YZrNi2 (Amm2)
functional: r²SCAN
main component Vzz of the EFG tensor at Y: -2.89 ×10²¹ V/m²
ηQ(Y): 0.90
main component Vzz of the EFG tensor at Zr: 2.75 ×10²¹ V/m²
ηQ(Zr): 0.78
Zr quadrupolar coupling constant CQ (absolute value): 11.7 MHz
highest Zr NQR frequency: 3.21 MHz

Sc6CoAs2 (scandium cobalt arsenide) (P-62m)
functional: r²SCAN
main component Vzz of the EFG tensor at Co: 3.62 ×10²¹ V/m²
ηQ(Co): 0.00
Co quadrupolar coupling constant CQ (absolute value): 36.7 MHz
highest Co NQR frequency: 7.87 MHz
main component Vzz of the EFG tensor at As: -0.75 ×10²¹ V/m²
ηQ(As): 0.00

Cs3CaHg2Cl9 (cesium calcium mercury chloride) (P-3m1)
functional: r2SCAN+rVV10
main component Vzz of the EFG tensor at Ca: 0.06 ×10²¹ V/m²
ηQ(Ca): 0.00
Ca quadrupolar coupling constant CQ (absolute value): 0.060 MHz
highest Ca NQR frequency: 0.013 MHz

Cs3Cd2Br2Cl5 (I4/mmm)
functional: r2SCAN+rVV10
main component Vzz of the EFG tensor at Cd: -2.33 ×10²¹ V/m²
ηQ(Cd): 0.00
main component Vzz of the EFG tensor at Br: 17.1 ×10²¹ V/m²
ηQ(Br): 0.00
Br quadrupolar coupling constant CQ (absolute value): 128 MHz
highest Br NQR frequency: 63.8 MHz